Simulation summary

r2SCAN gives the (012) face of scandium platinum germanide (Sc2PtGe) (P21/m, no. 11) a surface energy of 1.23 J/m2. r²SCAN+rVV10 predicts that the (110) surface of CaAc2Ge2 (P4/mbm) has a surface energy of 1.10 J/m2. r2SCAN gives the (10-10) surface of Ti3Ni4Al2 (P-3m1) (no spin) a surface energy of 2.23 J/m2. r2SCAN predicts that the (110) face of barium ruthenium oxide (Ba2Ru3O10) (C2/m, no. 12) has a surface energy of 0.80 J/m2. r2SCAN gives the (320) face of cadmium beryllium selenide (CdBeSe2) (Pna21, no. 33) a surface energy of 0.37 J/m2. r²SCAN+rVV10 predicts that GeO5Pb3 (100) (P21, no. 4) has a surface energy of 0.58 J/m2. r2SCAN gives K3O4Sb (011) (P2/c, no. 13) a surface energy of 0.34 J/m2. r2SCAN predicts that the (0001) face of Na5Ca2 intermetallic (R-3m, no. 166) has a surface energy of 0.18 J/m2.